DFT results

r2SCAN predicts that an O atom (bonded to 1 In and 2 Ga; 3.60 Å from the defect) at interstitial H (charge -1; as a hydroxyl; nearest metals Ga at 2.4 Å, Zn at 2.5 Å, Zn at 2.5 Å, Zn at 2.9 Å and Ga at 3.1 Å) in low-density a-InGaZnO4 (ρ = 5.53 g/cm³) (remark: not checked against measurements; a learned potential made the glass; it may ionize in a larger cell; metals trap two of the electrons, and in HSE06 such forms are almost never as stable as charge +1; includes a lasting rearrangement of the glass; without the cell's charged background, about 0.2 eV higher per unit of positive charge; with the core hole its sign may differ) has an initial-state O 1s binding-energy shift (relative to its element's mean in the defect-free film) of 0.29 eV and an initial-state O 1s binding-energy shift (relative to the same atom without the defect) of 0.07 eV.
r2SCAN predicts that an O atom (bonded to 1 In and 2 Ga; to 1 In, 2 Ga and 1 Zn without the defect; 2.93 Å from the defect) at an O vacancy holding one H (charge -1; as H on metal; the missing O was bonded to 1 Ga and 3 Zn; nearest metals Zn at 1.4 Å, Zn at 1.4 Å, Zn at 1.6 Å, Zn at 3.4 Å and Zn at 3.4 Å) in amorphous In-Ga-Zn oxide (In:Ga:Zn = 1:3:6) (remark: not checked against measurements; a learned potential made the glass; metals trap two of the electrons, and in HSE06 such forms are almost never as stable as charge +1; without the cell's charged background, about 0.2 eV higher per unit of positive charge; with the core hole its sign may differ) has an initial-state O 1s binding-energy shift (relative to its element's mean in the defect-free film) of -0.29 eV and an initial-state O 1s binding-energy shift (relative to the same atom without the defect) of -0.22 eV.
r2SCAN predicts that an O atom (bonded to 4 In; 2.82 Å from the defect) at an O vacancy holding two H (charge 0; as two H on metals; the missing O was bonded to 4 In; nearest metals In at 2.0 Å, In at 2.2 Å, In at 2.3 Å, In at 2.6 Å and In at 3.7 Å) in amorphous In2O3 (remark: not checked against measurements; a learned potential made the glass; with the core hole its sign may differ) has an initial-state O 1s binding-energy shift (relative to its element's mean in the defect-free film) of 0.29 eV and an initial-state O 1s binding-energy shift (relative to the same atom without the defect) of 0.08 eV.
r2SCAN predicts that an O atom (bonded to 1 In and 3 Zn; 3.63 Å from the defect) at interstitial H (charge +1; as a hydroxyl; nearest metals Zn at 2.3 Å, Zn at 2.5 Å, In at 2.5 Å, In at 2.7 Å and In at 2.9 Å) in non-crystalline In–Ga–Zn oxide with [In]:[Ga]:[Zn] = 5:1:6 (remark: not checked against measurements; a learned potential made the glass; without the cell's charged background, about 0.2 eV higher per unit of positive charge; with the core hole its sign may differ) has an initial-state O 1s binding-energy shift (relative to its element's mean in the defect-free film) of 0.00 eV and an initial-state O 1s binding-energy shift (relative to the same atom without the defect) of 0.16 eV.
r2SCAN predicts that an O atom (bonded to 1 In and 3 Zn; 2.50 Å from the defect) at an O vacancy (charge +2; the missing O was bonded to 2 In and 1 Zn; nearest metals In at 2.1 Å, In at 2.4 Å, Zn at 2.7 Å, Ga at 3.1 Å and Zn at 3.4 Å) in non-crystalline In–Ga–Zn oxide with [In]:[Ga]:[Zn] = 2:1:2 (remark: not checked against measurements; a learned potential made the glass; without the cell's charged background, about 0.2 eV higher per unit of positive charge; with the core hole its sign may differ) has an initial-state O 1s binding-energy shift (relative to its element's mean in the defect-free film) of 0.45 eV and an initial-state O 1s binding-energy shift (relative to the same atom without the defect) of 0.53 eV.
r2SCAN gives an O atom (bonded to 1 In and 3 Zn; 2.66 Å from the defect) at an O vacancy holding two H (charge 0; as two H on metals; the missing O was bonded to 3 In and 1 Zn; nearest metals In at 2.1 Å, Zn at 2.1 Å, In at 2.2 Å, In at 2.6 Å and Zn at 2.9 Å) in amorphous In-Zn oxide (In:Zn = 1:3) (remark: not checked against measurements; a learned potential made the glass; with the core hole its sign may differ) an initial-state O 1s binding-energy shift (relative to its element's mean in the defect-free film) of -0.25 eV and an initial-state O 1s binding-energy shift (relative to the same atom without the defect) of 0.11 eV.
r2SCAN gives an O atom (bonded to 4 In; 3.67 Å from the defect) at interstitial H (charge -1; as a hydroxyl; nearest metals In at 2.5 Å, In at 2.6 Å, In at 2.6 Å, In at 2.7 Å and In at 3.0 Å) in amorphous In-Zn oxide (In:Zn = 5:1) (remark: not checked against measurements; a learned potential made the glass; it may ionize in a larger cell; metals trap two of the electrons, and in HSE06 such forms are almost never as stable as charge +1; includes a lasting rearrangement of the glass; without the cell's charged background, about 0.2 eV higher per unit of positive charge; with the core hole its sign may differ) an initial-state O 1s binding-energy shift (relative to its element's mean in the defect-free film) of -0.14 eV and an initial-state O 1s binding-energy shift (relative to the same atom without the defect) of 0.00 eV.
r2SCAN predicts that an O atom (of a hydroxyl; neighbours In at 2.15 Å (which has 6 O), In at 2.24 Å (6 O), In at 2.39 Å (5 O); H at 0.981 Å; 0.98 Å from the defect) at interstitial H (charge +1; as a hydroxyl; nearest metals Ga at 2.6 Å, In at 2.6 Å, Ga at 2.7 Å, In at 2.8 Å and In at 3.0 Å) in non-crystalline In–Ga–Zn oxide with [In]:[Ga]:[Zn] = 2:3:1 (remark: not checked against measurements; a learned potential made the glass; without the cell's charged background, about 0.2 eV higher per unit of positive charge; with the core hole its sign may differ) has an initial-state O 1s binding-energy shift (relative to its element's mean in the defect-free film) of 0.95 eV and an initial-state O 1s binding-energy shift (relative to the same atom without the defect) of 1.39 eV.